Crystal	Symmetry	Method	Result
ZnMn2O3	Imm2	r2SCAN+U	ρ_calc 4.84 g/cm³; ΔE vs. competing phases 16 meV per atom
NaBaTeCl	P4/nmm, no. 129	vdW-DF-cx	net spin moment 0.00 μB/atom